With r2SCAN+U, we obtain for CuCoP$_2$O$_7$ [P1, No. 1] a Néel point of 40 K, a mean-field critical temperature of 56 K, a Weiss temperature of -28 K, a width of the magnon spectrum of 39 meV, a speed of the fastest magnons of 5.1 km/s and a minimum spin-wave velocity of 1.6 km/s.

Calculations on TlFe$_2$Cl$_6$ [C2, No. 5] with r2SCAN+U+rVV10 yield a Néel point of 28 K, a mean-field critical temperature of 73 K, a Weiss temperature of -72 K, a width of the magnon spectrum of 8.8 meV, a speed of the fastest magnons of 3.5 km/s and a minimum spin-wave velocity of 1.4 km/s.